At the r²SCAN level, an As_{N} center in beta-N4Si3 (charge +2, on the N site with 3 Si at 1.73 Å) (remark: such values missed their lab check) shows an initial-state N 1s core-level shift ΔE_B with respect to the perfect crystal for the atom at 2.0 Å from the defect centre of 3.58 eV, an initial-state N 1s BE shift vs. the perfect crystal (avg. of 3 atoms, 2.9 Å from defect center) of 1.15 eV, an initial-state N 1s BE shift vs. the perfect crystal (avg. of 3 atoms, 3.0 Å from defect center) of 1.02 eV, an initial-state N 1s core-level shift ΔE_B with respect to the perfect crystal for the atom at 3.1 Å from the defect centre of 1.52 eV and an initial-state N 1s BE shift vs. the perfect crystal (avg. of 3 atoms, 3.2 Å from defect center) of 1.19 eV. According to r²SCAN, Na on Ga's site in wurtzite GaN in P63mc (charge -2) (remark: such values missed their lab check) has an average initial-state N 1s core-level shift (CLS, binding-energy scale) from pristine bulk for 3 atoms in the shell 2.2 Å from the defect center, lower in value of the shell's 2 environments of -2.04 eV and an initial-state N 1s core-level binding energy shift relative to the pristine crystal for an atom 2.2 Å from the defect center (higher value of 2 inequivalent site types at that distance) of -1.95 eV. At the r²SCAN level, the B_{Al}-C_{N} associate in 2H-AlN (charge -1) (remark: such values missed their lab check) shows an initial-state N 1s core-level shift ΔE_B with respect to the perfect crystal for the atom at 2.1 Å from the defect centre of -0.39 eV, an initial-state N 1s BE shift vs. the perfect crystal (avg. of 2 atoms, 2.2 Å from defect center) of -0.32 eV, an initial-state N 1s core-level shift ΔE_B with respect to the perfect crystal for the atom at 3.0 Å from the defect centre of -0.76 eV and an initial-state N 1s BE shift vs. the perfect crystal (avg. of 4 atoms, 3.3 Å from defect center) of -0.64 eV.